According to r2SCAN+rVV10 with HSE06 band edges, the V(Cd) defect in hexagonal CdS has a unpaired electrons (charge +2) of 0.00, a unpaired electrons (charge 0) of 0.00, a unpaired electrons (charge -1) of 1 and a unpaired electrons (charge -2) of 0.00.
According to r2SCAN with HSE06 band edges, the Mg(Ba) defect in BaMg3N4Ti (space group Cm, No. 8) has a unpaired electrons (charge 0) of 0.00 and a unpaired electrons (charge -1) of 1.
At the r2SCAN+rVV10 with HSE06 band edges level, the Sr(Au) defect in Au2S2Sr (space group I41/amd, No. 141) shows a unpaired electrons (charge +1) of 0.00, a unpaired electrons (charge 0) of 1 and a unpaired electrons (charge -1) of 0.00.
At the r2SCAN+rVV10 with HSE06 band edges level, the N(Se) defect in AgCd2InSe4 (space group I-42m, No. 121) (remark: further charges may be stable) shows a unpaired electrons (charge 0) of 1 and a unpaired electrons (charge -1) of 0.00.
According to r2SCAN with HSE06 band edges, the V(Ga) defect in GaMg2N4P (space group Pmn21, No. 31) has a unpaired electrons (charge -1) of 2, a unpaired electrons (charge -2) of 1 and a unpaired electrons (charge -3) of 0.00.
According to r2SCAN with HSE06 band edges, the Mg(i) defect in MgS4Sc2 (space group Fd-3m, No. 227) (remark: further charges may be stable) has a unpaired electrons (charge +2) of 0.00 and a unpaired electrons (charge +1) of 1.
According to r2SCAN with HSE06 band edges, the Ge(Cu) defect in CuGePS (space group R3m, No. 160) (remark: further charges may be stable) has a unpaired electrons (charge +3) of 0.00, a unpaired electrons (charge +2) of 1 and a unpaired electrons (charge +1) of 0.00.
At the r2SCAN+rVV10 with HSE06 band edges level, the As(S) defect in Ba3S2Se5Th (space group Imm2, No. 44) shows a unpaired electrons (charge +1) of 0.00, a unpaired electrons (charge 0) of 1 and a unpaired electrons (charge -1) of 0.00.
At the r2SCAN with HSE06 band edges level, Cr on Ca's site in CaAgP (space group P-62m) shows a unpaired electrons (charge 0) of 4 and a unpaired electrons (charge -1) of 5.
According to r2SCAN with HSE06 band edges, the V(O) defect in BaO4W (space group P21/c, No. 14) (site 4e at 0.22 0.73 0.55) (remark: further charges may be stable) has a unpaired electrons (charge +2) of 0.00, a unpaired electrons (charge +1) of 1 and a unpaired electrons (charge 0) of 0.00.
At the r2SCAN with HSE06 band edges level, the Ni(Cu) defect in CuSe2Y (space group C2/m, No. 12) shows a unpaired electrons (charge +1) of 2, a unpaired electrons (charge 0) of 1 and a unpaired electrons (charge -1) of 0.00.
At the r2SCAN with HSE06 band edges level, interstitial Nb in Ba2Nb2O7 (space group Cmc21) (remark: further charges may be stable) shows a unpaired electrons (charge +5) of 0.00, a unpaired electrons (charge +4) of 1, a unpaired electrons (charge +3) of 0.00 and a unpaired electrons (charge +2) of 1.
At the r2SCAN+rVV10 with HSE06 band edges level, Te on Al's site in LiAlTe2 (space group I-42d) shows a unpaired electrons (charge +3) of 0.00, a unpaired electrons (charge +1) of 0.00, a unpaired electrons (charge 0) of 1, a unpaired electrons (charge -1) of 0.00, a unpaired electrons (charge -2) of 1 and a unpaired electrons (charge -3) of 0.00.
At the r2SCAN with HSE06 band edges level, the Cl(O) defect in K4O4Sn (space group P-1, No. 2) (site 2i at 0.13 0.66 0.58) shows a unpaired electrons (charge +1) of 0.00, a unpaired electrons (charge 0) of 1 and a unpaired electrons (charge -1) of 0.00.
At the r2SCAN+rVV10 with HSE06 band edges level, Mn on Ca's site in rock-salt CaSe (space group Fm-3m) shows a unpaired electrons (charge +1) of 4 and a unpaired electrons (charge 0) of 5.
At the r2SCAN with HSE06 band edges level, the V(Be) defect in Be2S3Zn (space group Fdd2, No. 43) (site 8a at 0 0 0.5) (remark: further charges may be stable) shows a unpaired electrons (charge +2) of 0.00, a unpaired electrons (charge 0) of 0.00, a unpaired electrons (charge -1) of 1 and a unpaired electrons (charge -2) of 0.00.
At the r2SCAN with HSE06 band edges level, the Mg(Cu) defect in CuNaS3Zr (space group Cmcm, No. 63) (remark: further charges may be stable) shows a unpaired electrons (charge +1) of 0.00 and a unpaired electrons (charge 0) of 1.
At the r2SCAN with HSE06 band edges level, the Eu(In) defect in GaIn3P4 (space group P-43m, No. 215) shows a unpaired electrons (charge 0) of 6 and a unpaired electrons (charge -1) of 7.
According to r2SCAN with HSE06 band edges, the Cu(Mg) defect in MgO5Se2 (space group Pbcn, No. 60) (remark: further charges may be stable) has a unpaired electrons (charge +1) of 2, a unpaired electrons (charge 0) of 1 and a unpaired electrons (charge -1) of 0.00.
At the r2SCAN with HSE06 band edges level, the Si(B) defect in B5IO9Ra2 (space group Pnn2, No. 34) (site 4c at 0.18 0.3 0.5) (remark: further charges may be stable) shows a unpaired electrons (charge +1) of 0.00 and a unpaired electrons (charge 0) of 1.
According to r2SCAN with HSE06 band edges, La on Sr's site in alpha-SrCN2 (space group Pnma) has a unpaired electrons (charge +1) of 0.00, a unpaired electrons (charge 0) of 1 and a unpaired electrons (charge -1) of 0.00.
At the r2SCAN+rVV10 with HSE06 band edges level, the Se(Hg) defect in Cl2Hg3Se2 (space group I213, No. 199) (remark: further charges may be stable) shows a unpaired electrons (charge +2) of 0.00, a unpaired electrons (charge +1) of 1, a unpaired electrons (charge 0) of 0.00 and a unpaired electrons (charge -2) of 0.00.
At the r2SCAN with HSE06 band edges level, the V(O) defect in HgNa2O2 (space group I4/mmm, No. 139) (remark: further charges may be stable) shows a unpaired electrons (charge +1) of 1 and a unpaired electrons (charge 0) of 0.00.
At the r2SCAN with HSE06 band edges level, Si vacancy in Y2Si2O7 (space group P21/m) (site 2e at 0.15 0.25 0.57) shows a unpaired electrons (charge +3) of 1, a unpaired electrons (charge +2) of 0.00, a unpaired electrons (charge +1) of 1, a unpaired electrons (charge 0) of 0.00, a unpaired electrons (charge -2) of 0.00 and a unpaired electrons (charge -4) of 0.00.